Cs2Au6Se3S (space group Cm, monoclinic) by PET-MAD-S 1.6 (machine-learned potential) -> minimum optical phonon frequency ω_min at the Γ point (imaginary modes negative) 10.36 cm^-1